DFT results

crystal	case	method	remark	result
adsorbed CH₂C(O)CHC(CH)O on Rh(111) with preadsorbed N at 4.0 atoms/nm²	1.01 nm² cell	RPBE//rev-vdW-DF2	the same calculation in rev-vdW-DF2 missed its lab check on clean surfaces	E_form (ref. CH₄(g), H₂O(g), H₂(g)) 8.49 eV; E_ads − E_ads(clean surface), positive if weaker 0.61 eV
c-C(CHCH)CHCHCHCHCH/Ru(0001)	-	rev-vdW-DF2	this method missed its lab check	E_f (vs. CH₄(g), H₂(g)) 5.54 eV
F interstitial defect in amorphous InGaZnO₄	at a site where it rests at charge -1 as a fluoride ion, with F bonded to Zn at 1.98 Å, In at 2.23 Å, Zn at 2.36 Å, Zn at 2.39 Å, Fermi level at the conduction band minimum, against ½F2	hybrid DFT (HSE06)	a learned potential made the glass; not checked against measurements; one site in one model; includes a lasting rearrangement of the glass	defect formation energy E^f[X^q] for q = -1 -3.35 eV
c-CCCH₂CH₂CH(O)CCHCH₂/Ir(211)	-	rev-vdW-DF2	this method missed its lab check	E_form (ref. H₂O(g), CH₄(g), H₂(g)) 6.81 eV
Al(acac)(CH₃) on the Mo(111) surface	acac: acetylacetonate	rev-vdW-DF2	this method missed its lab check	ΔE_f [Al(s), CH₄(g), H₂O(g), H₂(g) reference] 0.88 eV
Ni(cyclo[CCHCHCHCH])(CH2CHCH2) adsorbed on Al/Ni-terminated NiAl(110) precovered with 12.8 Al per nm²	0.94 nm² cell	RPBE//rev-vdW-DF2	the same calculation in rev-vdW-DF2 missed its lab check on clean surfaces; the surface itself rearranges; an adsorbed state may be short-lived	formation energy relative to Ni(s), CH₄(g) and H₂(g) 10.04 eV; E_ads − E_ads(clean surface), positive if weaker -1.09 eV
SiHI adsorbed on Si/Ti-terminated C54-TiSi2(131) (axes a < b < c)	-	optB88-vdW//rev-vdW-DF2	the same calculation in rev-vdW-DF2 missed its lab check	E_form (ref. SiH₄(g), HI(g), H₂(g)) -2.50 eV
substitutional fluorine impurity (F_O) in amorphous In-Ga-Zn-O of composition In:Ga:Zn = 5:1:6	at an O site originally bonded to In at 2.03 Å, Zn at 2.05 Å, In at 2.09 Å, Zn at 2.44 Å, Fermi level at the conduction band minimum, against ½F2 and ½O2	hybrid DFT (HSE06)	a learned potential made the glass; not checked against measurements; one site in one model; in a larger cell the conduction band may take its electrons	defect formation energy E^f[X^q] for q = -1 0.45 eV
adsorbed cyclo[CCCHCHCH] on the Al-terminated RuAl(100) surface	-	optB88-vdW//rev-vdW-DF2	the same calculation in rev-vdW-DF2 missed its lab check	E_f (vs. CH₄(g), H₂(g)) 5.41 eV
F on O's site in amorphous In-Ga-Zn oxide (In:Ga:Zn = 10:1:1)	at an O site originally bonded to Ga at 1.83 Å, Zn at 1.94 Å, In at 2.13 Å, Fermi level at the conduction band minimum, against ½F2 and ½O2	HISS	a learned potential made the glass; not checked against measurements; one site in one model; may include the glass's own relaxation	defect formation energy E^f[X^q] for q = +1 -1.46 eV
CHNH₂ on N/Ti-terminated TiN(100)	-	optB88-vdW//rev-vdW-DF2	the same calculation in rev-vdW-DF2 missed its lab check	E_form (ref. CH₄(g), NH₃(g), H₂(g)) 1.79 eV
near-interface V_O, SiO₂ on the polar faces of GaN	1.8 Å into the amorphous SiO2 from interface 2, the N face, (000-1), of GaN against SiO2, at a site bonded to 1 Ga + 1 Si, Fermi level at the VBM of GaN, against O2 molecules	DFT (r2SCAN)	one site in one model; not checked against measurements	E^f (q = 0) 4.07 eV